Calculated properties

cubic Sc$_{4}$Fe$_{7}$Si$_{6}$ [No. 229] was studied in DFT (r2SCAN), where its magnetization M equals 0.43 μ_B/atom.
tetragonal SrPb(SeO$_{4}$)$_{2}$ [No. 82] was studied in DFT (r2SCAN), where its magnetization M equals 0.00 μ_B/atom.
triclinic Ga$_{3}$Se$_{4}$ [No. 2] was studied in r2SCAN+rVV10, where its magnetization M equals 0.00 μ_B/atom.
hexagonal CoNiGe [No. 194] was studied in DFT (r2SCAN), where its magnetization M equals 0.00 μ_B/atom.
Within r2SCAN+rVV10, Bi2RuO7 [Cmcm] is found to have a magnetization M of 0.00 μ_B/atom.
tetragonal ZnI$_{2}$ [No. 115] was studied in DFT (r2SCAN), where its magnetization M equals 0.00 μ_B/atom.
Within DFT (r2SCAN), rhombohedral AuGeNbO$_{5}$ [No. 166] is found to have a magnetization M of 0.00 μ_B/atom.
MnPt2AsF3 [P-1] was studied in r2SCAN+rVV10 (remark: the magnetic order is undecided), where its magnetization M equals 0.59 μ_B/atom.
monoclinic Nd$_{2}$PdPb [No. 14] was studied in DFT (r2SCAN) (remark: 4f moments left out), where its magnetization M equals 0.00 μ_B/atom.
Within r2SCAN+rVV10, InTe [P63/mmc] is found to have a magnetization M of 0.00 μ_B/atom.
Within DFT (r2SCAN), hexagonal Co$_{2}$BeGe [No. 187] is found to have a magnetization M of 0.00 μ_B/atom.
Within r2SCAN+rVV10, triclinic Bi$_{2}$PN [No. 2] is found to have a magnetization M of 0.00 μ_B/atom.
Within DFT (r2SCAN), La2NbO5 [P4mm] is found to have a magnetization M of 0.00 μ_B/atom.
tetragonal Fe$_{4}$SnSe$_{3}$S$_{2}$ [No. 139] was studied in r2SCAN+rVV10, where its magnetization M equals 0.00 μ_B/atom.
Within r2SCAN+U, monoclinic KMn$_{4}$Fe$_{2}$O$_{11}$(OH) [No. 12] is found to have a magnetization M of 0.10 μ_B/atom.
monoclinic NaV$_{6}$O$_{15}$ [No. 8] was studied in DFT (r2SCAN) (remark: the magnetic order is undecided), where its magnetization M equals 0.05 μ_B/atom.
orthorhombic Ti$_{2}$P [No. 58] was studied in DFT (r2SCAN), where its magnetization M equals 0.00 μ_B/atom.
Within r2SCAN+rVV10, tetragonal Pb$_{3}$S [No. 139] is found to have a magnetization M of 0.00 μ_B/atom.
triclinic K$_{2}$ScAlV$_{8}$Si$_{15}$O$_{46}$ [No. 1] was studied in r2SCAN+U+rVV10 (remark: the magnetic order is undecided), where its magnetization M equals 0.05 μ_B/atom.
tetragonal MnFeGe$_{2}$ [No. 123] was studied in DFT (r2SCAN), where its magnetization M equals 0.00 μ_B/atom.
Within DFT (r2SCAN), orthorhombic Li$_{2}$Pt$_{5}$Al [No. 71] is found to have a magnetization M of 0.00 μ_B/atom.
monoclinic Cu$_{2}$Ga$_{5}$O$_{2}$N [No. 9] was studied in DFT (r2SCAN), where its magnetization M equals 0.00 μ_B/atom.
Within r2SCAN+rVV10, monoclinic SnTaO$_{4}$ [No. 5] is found to have a magnetization M of 0.00 μ_B/atom.
hexagonal BaAgSb [No. 194] was studied in r2SCAN+rVV10, where its magnetization M equals 0.00 μ_B/atom.
CsW2O2N3 [P321] was studied in HSEsol, where its magnetization M equals 0.00 μ_B/atom.
monoclinic Li$_{2}$Ni$_{2}$(SO$_{4}$)$_{3}$ [No. 15] was studied in r2SCAN+U, where its magnetization M equals 0.00 μ_B/atom.
UMnIrSn [F-43m] was studied in DFT (r2SCAN), where its magnetization M equals 0.47 μ_B/atom.
rhombohedral Tc$_{7}$SiO$_{24}$ [No. 148] was studied in DFT (r2SCAN), where its magnetization M equals 0.00 μ_B/atom.
Within DFT (r2SCAN), BaSr5O6 [C2/m] is found to have a magnetization M of 0.00 μ_B/atom.
Within DFT (r2SCAN), orthorhombic Pd$_{3}$S [No. 63] is found to have a magnetization M of 0.00 μ_B/atom.
Within DFT (r2SCAN), trigonal Ca$_{2}$Cu$_{2}$Te$_{3}$ [No. 164] is found to have a magnetization M of 0.00 μ_B/atom.
CoSnGe [Cmce] was studied in DFT (r2SCAN), where its magnetization M equals 0.00 μ_B/atom.